First-principles data

tetragonal Ag3BaSr2 [P4/mmm] was studied in r²SCAN, where its optical reflectivity R at 450 nm equals 53 %, its optical reflectivity R at 550 nm equals 40 %, its optical reflectivity R at 633 nm equals 35 % and its optical reflectivity R at 650 nm equals 35 %.